| Crystal | Symmetry | Method | Remark | Hole effective mass mh* harmonically averaged over directions [mₑ] |
|---|---|---|---|---|
| PbBi₂S₄ | R3̄m | LDA | - | 0.166 |
| NaAg₂AlF₆ | Fm3̄m | PBEsol+D3(BJ) | doubtful | 3.589 |